| Compound | Symmetry | Method | Volume-normalised absorption cross-section of a small spherical particle in water over 400–700 nm [μm²/μm³] | Volume-normalised absorption cross-section of a small spherical particle in water over 700–1350 nm [μm²/μm³] |
|---|---|---|---|---|
| Sc6SnS4 | Cmcm | r2SCAN meta-GGA | 31 | 6.8 |